Calculated properties

AlGaTi2 (P4/mmm) (under uniaxial strain of +3% in the [110] direction) was studied in LDA, where its calculated bandgap equals 0.00 eV.
Sn2AuPd (P-3m1) (+2% axial strain along [0001] at fixed cross-section) was studied in PBEsol, where its avg. NN distance rNN equals 2.773 angstrom, its minimum first-shell distance around Pd equals 2.751 angstrom and its longest center-to-vertex distance in the Pd coordination polyhedron equals 2.851 angstrom.
Within r2SCAN, hexagonal close-packed Tl ((0001) in-plane biaxial strain of -0.5%) (remark: doubtful: the k-mesh, or the interpolation on it, may be too coarse; without LO-TO splitting) is found to have a highest Γ-point phonon frequency of 85 cm-1.
Within LDA, NiCdS2 (Fd-3m) (remark: doubtful) is found to have a D(E) averaged from about 0.4 eV below to about 0.4 eV above EF of 0.615 states/eV per atom.